| compound | space group | functional | formation energy per atom [eV/atom] |
|---|---|---|---|
| RaTiGe3O9 | P-6c2 | r2SCAN | -2.4 |
| yttrium cobalt oxide Y2CoO5 | Pnma | r2SCAN+U | -2.8 |
| yttrium zirconium arsenide YZrAs2 | R-3m | r2SCAN | -1.5 |
| magnesium palladium silicide Mg2PdSi | R3m | r2SCAN | -0.4 |
| Pd5Cu2Ag | I4/mmm | r2SCAN | -0.1 |
| lead cyanamide (PbCN2) | Pnma | r2SCAN+rVV10 | 0.0 |
| FeGaCm3S7 | P6_3 | r2SCAN | -1.7 |
| rubidium platinum silicide RbPtSi | Cmce | r2SCAN | -0.6 |
| rubidium protactinium plutonium sulfide Rb3PaPu2S6 | C2/m | r2SCAN+rVV10 | -1.9 |
| rubidium sodium copper phosphide RbNa3Cu2P2 | Pm | r2SCAN | -0.4 |
| HfPd12In3 | P4/mmm | r2SCAN | -0.6 |
| Ca-Ag-Au compound CaAgAu4 | F-43m | r2SCAN | -0.4 |